First-principles data

crystal & system & theory & remark & result \\
\hline
process 1/2 Ta$_2$I$_{10}$ (solid) → TaI$_5$ (gas) & molecular crystal, space group P-1, 1 formula unit per primitive cell, hypothetical packing copied from the Nb analogue & r²SCAN+rVV10//rev-vdW-DF2 & the same calculation in rev-vdW-DF2 missed its lab check on differences between like compounds & magnitude of the static lattice energy (vibrations neglected) 125.0 kJ mol⁻¹; solid-to-gas enthalpy change at 298 K 120.1 kJ mol⁻¹ \\
solid Zr(C13H21)(Me)3 (C13H21 has SMILES CC(C)(C)c1cc[c-](C(C)(C)C)c1) & molecular crystal, space group P21/c, 4 formula units per primitive cell, hypothetical packing copied from the Hf analogue & PBE0-D4//rev-vdW-DF2 & the same calculation in rev-vdW-DF2 missed its lab check on differences between like compounds & magnitude of the static lattice energy (vibrations neglected) 80.6 kJ mol⁻¹; ΔH$_{sub}$(298 K) estimated as ΔE$_{static}$ − 2RT 75.7 kJ mol⁻¹; change in D4 dispersion energy on sublimation (static, gas minus crystal) 96.5 kJ mol⁻¹ \\